According to r²SCAN+D3(BJ), a two-dimensional crystal of HfSTe in P3m1 (layer count 1) has an energy of cleavage of 0.33 J/m^2.

According to optPBE-vdW, Be3ZnTe3S in R3m has an average volume per atom of 22.4 Å^3/atom.

According to DFT-r2SCAN, YH2Cl in P6/mmm has a ΔEf of -1.28 eV atom⁻¹.

According to DFT (LDA), Pd substituting for Si in 2H-SiC in P63mc (1 in 24) has a cell spin magnetic moment of 2 Bohr magnetons and a largest local magnetic moment (spin contribution) of 0.534 Bohr magnetons.

At the DFT-PBEsol level, NaLiBe2P2 in P-3m1 shows a lowest zone-center optical phonon frequency (negative if imaginary) of 115.2 cm^-1, a mean electronic dielectric constant ε∞ of 8.790 and a zero-frequency electronic refractive index (directional average) of 2.965.

According to DFT-PBEsol, Pb5SSe2Te2 in C2/m (remark: doubtful: it relaxed to a cell whose proportions differ from the given one's by over 8%) has a directional harmonic mean hole mass ⟨1/mh*⟩⁻¹ of 0.113 m_0, a VRH shear modulus G of 29.00 GPa, a Young's modulus (Voigt–Reuss–Hill average) of 73.12 GPa, an elastic stiffness coefficient c11 of 88.09 GPa and an elastic stiffness coefficient c12 of 25.82 GPa.

According to DFT-r2SCAN, Ca4BiTe2I in I4/mmm (remark: doubtful) has an average electron effective mass of 0.36 m_0.

According to WC, a neutral Cu-on-Al antisite (next to 8 Cu and 4 Ni) in NiCu5Al2 in P4/mmm (32-atom cell) has a density of states within about 0.4 eV of the Fermi energy of 0.379 states/eV per atom.